Computed values

## I4/mcm SrS2(112) on Fd-3m Ge(100)
r²SCAN+rVV10 results
work of separation: 0.926 J/m^2
shortest nearest-neighbor distance across the interface: 2.37 Å
dipole-induced potential shift at the interface: -1.63 eV

## Cmcm HfGe2(010) on Pmmn Cu3Al(001)
r²SCAN+rVV10 results
work of separation: 2.73 J/m^2
shortest nearest-neighbor distance across the interface: 2.49 Å
ΔΦ (HfGe₂ relative to Cu₃Al): -1.04 eV

## ZnTe(110)/cubic CuI(110)
r²SCAN+rVV10 results
work of separation: 0.702 J/m^2
shortest nearest-neighbor distance across the interface: 2.51 Å
dipole-induced potential shift at the interface: 0.0123 eV

## P4/mcc NbTe4(110) on P4/mcc TaTe4(110), fit 2
r²SCAN+rVV10 results
work of separation: 0.645 J/m^2
shortest nearest-neighbor distance across the interface: 2.94 Å
ΔΦ (NbTe₄ relative to TaTe₄): 0.0686 eV

## AlGaAs₂(112) [zincblende (110)]/ZnF₂(100)
r²SCAN+rVV10 results
work of separation: 1.13 J/m^2
shortest nearest-neighbor distance across the interface: 1.83 Å
dipole-induced potential shift at the interface: -0.0767 eV

## In(101)/Cd(101̄0), coincidence cell 3
r²SCAN+rVV10 results
work of separation: 1.07 J/m^2
shortest nearest-neighbor distance across the interface: 3.00 Å
ΔΦ (In relative to Cd): -0.0474 eV

## Ag(111) on a HfO₂(1̄11) (baddeleyite structure) substrate
r²SCAN+rVV10 results
remark: this method failed a lab check: a work of adhesion's change between two substrates
work of separation: 0.750 J/m^2
work of adhesion Wad (at most 2γ_metal): 0.752 J/m^2
equilibrium wetting angle θeq: 113 degrees

## Ag₂ZnSnS₄(001)/Cu₂ZnGeSe₄(001)
r²SCAN+rVV10 results
work of separation: 0.996 J/m^2
shortest nearest-neighbor distance across the interface: 2.27 Å
dipole-induced potential shift at the interface: -0.188 eV

## V(110)/Sc₅Ge₃(101̄0)
r²SCAN+rVV10 results
work of separation: 3.73 J/m^2
shortest nearest-neighbor distance across the interface: 2.49 Å
ΔΦ (V relative to Sc₅Ge₃): 0.371 eV

## YRh₂(111)/Ru(0001)
r²SCAN+rVV10 results
work of separation: 3.90 J/m^2
shortest nearest-neighbor distance across the interface: 2.50 Å
ΔΦ (YRh₂ relative to Ru): -1.46 eV

## Bi₄Se₃(0001)/rhombohedral Ga₂O₃(0001)
r²SCAN+rVV10 results
remark: this method failed a lab check: work of separation
work of separation: 0.479 J/m^2

## BaGeF₆(011̄2)/BeSiN₂(010), coincidence cell 2
r²SCAN+rVV10 results
work of separation: 0.787 J/m^2
shortest nearest-neighbor distance across the interface: 1.76 Å
dipole-induced potential shift at the interface: -1.38 eV

## Pt(110)/ZnSe(110)
r²SCAN+rVV10 results
remark: this method failed a lab check: work of separation
work of separation: 2.09 J/m^2

## CoSn(101̄0)/Mg(0001), coincidence cell 4
r²SCAN+rVV10 results
work of separation: 2.23 J/m^2
shortest nearest-neighbor distance across the interface: 2.60 Å
ΔΦ (CoSn relative to Mg): 0.441 eV

## hexagonal C(0001)/cubic CdS(111)A, coincidence cell 2
r²SCAN+rVV10 results
remark: this method failed a lab check: work of separation
work of separation: 0.361 J/m^2

## Fm-3m Pt(110) on Cmcm Sr2Ta2O7(010)
r²SCAN+rVV10 results
remark: this method failed a lab check: work of separation
work of separation: 1.40 J/m^2

## In(101)/Ga(100)
r²SCAN+rVV10 results
work of separation: 1.09 J/m^2
shortest nearest-neighbor distance across the interface: 2.82 Å
ΔΦ (In relative to Ga): -0.450 eV

## NbAs(101)/YF₃(010)
r²SCAN+rVV10 results
remark: this method failed a lab check: work of separation
work of separation: 0.626 J/m^2

## YIr₂(111)/Mo₂C(010)
r²SCAN+rVV10 results
work of separation: 4.13 J/m^2
shortest nearest-neighbor distance across the interface: 2.09 Å
ΔΦ (YIr₂ relative to Mo₂C): -0.200 eV

## PdCoO₂(011̄2)/OsAs₂(001)
r²SCAN+rVV10 results
remark: this method failed a lab check: work of separation
work of separation: 2.10 J/m^2

## Pnma NiSi(001) on P-4m2 HgCdTe2(001) [zincblende (100)], fit 2
r²SCAN+rVV10 results
remark: this method failed a lab check: work of separation
work of separation: 0.859 J/m^2

## TiN(100)/BaF₂(111), coincidence cell 3
r²SCAN+rVV10 results
remark: this method failed a lab check: work of separation
work of separation: 0.548 J/m^2

## Fm-3m Au(100) on P21/m TaS3(10-2)
r²SCAN+rVV10 results
work of separation: 0.585 J/m^2
shortest nearest-neighbor distance across the interface: 2.41 Å
ΔΦ (Au relative to TaS₃): -0.201 eV

## CoAl(110) on a Ta-terminated TaN(0001) (tungsten carbide structure) substrate
r²SCAN+rVV10 results
work of separation: 5.13 J/m^2
work of adhesion Wad (at most 2γ_metal): 5.13 J/m^2
equilibrium wetting angle θeq: 23.0 degrees
interface distance d_int: 2.26 Å

## AgScO₂(0001)/monoclinic Ga₂O₃(100)
r²SCAN+rVV10 results
work of separation: 0.756 J/m^2
shortest nearest-neighbor distance across the interface: 2.30 Å
dipole-induced potential shift at the interface: -0.251 eV

## PtF₄(010)/SrSi₆N₈(010)
r²SCAN+rVV10 results
work of separation: 4.33 J/m^2
shortest nearest-neighbor distance across the interface: 1.59 Å
dipole-induced potential shift at the interface: 2.52 eV

## CrSBr(001)/BaSnO₃(110)
r²SCAN+rVV10 results
work of separation: 0.280 J/m^2
shortest nearest-neighbor distance across the interface: 3.07 Å
dipole-induced potential shift at the interface: -0.0586 eV

## rhombohedral MoS₂(0001)/SrNiF₆(112̄0)
r²SCAN+rVV10 results
work of separation: 0.351 J/m^2
shortest nearest-neighbor distance across the interface: 2.83 Å
dipole-induced potential shift at the interface: -1.93 eV

## Fm-3m LiF(100) on P-3m1 MgAl2C2(0001)
r²SCAN+rVV10 results
work of separation: 0.507 J/m^2
shortest nearest-neighbor distance across the interface: 2.07 Å
dipole-induced potential shift at the interface: -1.66 eV

## ZrS₂(0001)/Mg₂Si(110)
r²SCAN+rVV10 results
work of separation: 0.659 J/m^2
shortest nearest-neighbor distance across the interface: 2.31 Å
dipole-induced potential shift at the interface: 1.83 eV

## Fe₂B(101)/cubic GeTe(110)
r²SCAN+rVV10 results
remark: this method failed a lab check: work of separation
work of separation: 1.98 J/m^2

## SnTe(110)/ilmenite-type CaSnO₃(101̄4)
r²SCAN+rVV10 results
work of separation: 0.673 J/m^2
shortest nearest-neighbor distance across the interface: 2.10 Å
dipole-induced potential shift at the interface: 0.0206 eV